When an atomically thin sheet of Sb2SeTe2 (+4.8% biaxial strain in its plane) is calculated with r2SCAN, the energy relative to the unstrained cell is 35.81 meV/atom and the mean in-plane stress, positive in tension is 3.528 N/m. When Zn2SnSiO6 (R3) (+1.6% biaxial strain in the (0001) plane) is calculated with rigid-ion Morse (force field), the energy relative to the unstrained cell is 6.741 meV/atom and the mean in-plane stress, positive in tension is 6.465 GPa.